First-principles data

Compound	Space group	Case	Theory	Remark	Ionization potential [eV]
chalcopyrite As2CdSn	-	(110) slab	r2SCAN meta-GGA	-	5.2
Ba3In4O9	R32	(01-12) surface	r2SCAN meta-GGA	-	4.3
LiInO2	I41/amd	(100) surface	r2SCAN+rVV10	-	5.7
BaO5SiSr2	I4/mcm, #140	(112) slab	r2SCAN meta-GGA	-	2.6
ordered Ga0.5Al0.5Bi	I-42d, #122	(110) slab	r2SCAN+rVV10	-	4.3
BeO4PRb	Pna2_1, #33	(100) slab	r2SCAN meta-GGA	-	5.7
ordered Mg0.2Zn0.8Te	I-4, #82	(120) slab	r2SCAN meta-GGA	-	5.5
Ruddlesden-Popper Fe2O6Sr3	-	(001) slab	r2SCAN+U	-	4.2
ordered InSb0.5As0.5	I-42d, #122	(110) slab	r2SCAN+rVV10	-	4.9
CdHgSSe	R3m, #160	(11-20) slab	r2SCAN+rVV10	-	5.8
ordered Mg0.25Cd0.75S	Pmn2_1, #31	(010) slab	r2SCAN meta-GGA	-	6.4
B3O6Sb	C2, #5	(20-1) slab	r2SCAN+rVV10	-	7.8
La4O8Sn	C2/m, #12	(021) slab	r2SCAN+U+rVV10	-	5.4
Cs2GdI6Na	Fm-3m, #225	(110) slab	r2SCAN meta-GGA	-	6.1
ordered HgTe0.8Se0.2	R3m, #160	(11-20) slab	r2SCAN meta-GGA	-	5.1
spiroffite (Mn2O8Te3)	-	(110) slab	r2SCAN meta-GGA	-	4.8
Cs3HSe2	P2_1/c, #14	(011) slab	r2SCAN+rVV10	-	2.7
Se3SnTi	Pnma, #62	(001) slab	r2SCAN+rVV10	-	5.0
Cd3K2P4Si	P-3m1, #164	(02-21) slab	r2SCAN meta-GGA	-	3.7
Ba2La2Se5	Cmcm, #63	(130) slab	r2SCAN+rVV10	-	4.3
weberite-type NbO7Sm3	Cmcm, #63	(101) slab	r2SCAN meta-GGA	4f levels left out	6.2
Ca7N9NbSi2	P-1, #2	(-123) slab	r2SCAN meta-GGA	-	3.4
Ba5O11Ru2	C2/c, #15	(001) slab	r2SCAN meta-GGA	-	2.9
AsPO5	P212121	(010) surface	r2SCAN meta-GGA	-	9.5
Ag2CaS2	P-3m1, #164	(10-11) slab	r2SCAN meta-GGA	-	5.0
AsErSe	Pnma, #62	(100) slab	r2SCAN meta-GGA	4f levels left out	5.8
GeSbSe	C2/m, #12	(100) slab	r2SCAN+D4	-	4.8
beta-BiO4Ta	-	(010) slab	r2SCAN meta-GGA	-	5.8
ordered Hg0.2Cd0.8Te	R3m, #160	(11-20) slab	r2SCAN meta-GGA	-	5.4
Y4Ga2O9	P21/c	(20-1) surface	r2SCAN meta-GGA	-	5.5
chalcopyrite As2MgSi	-	(110) slab	r2SCAN+rVV10	-	5.5
BaGa2Se4	Cccm, #66	(011) slab	r2SCAN+rVV10	-	6.1